First-principles data

compound & symmetry & functional & result \\
\hline
Be3HgZn3S7 & R3m & PET-OMat-S (machine-learned potential) & elastic constant C$_{44}$ 33.82 GPa; isotropic Poisson ratio (VRH) 0.284; polycrystalline P-wave velocity 5.379 km s⁻¹; polycrystalline transverse sound velocity 2.956 km s⁻¹; Debye characteristic temperature from elastic data 371.1 K \\
Sc4ZnAuAg6 & I4mm & r²SCAN & crystallographic density D$_{x}$ 8.239 g/cc; mean NN distance 2.860 Å; cell parameter a 4.968 Å; c-axis length 17.79 Å; mean bond length between the Zn site and its 10 nearest neighbours 2.897 Å \\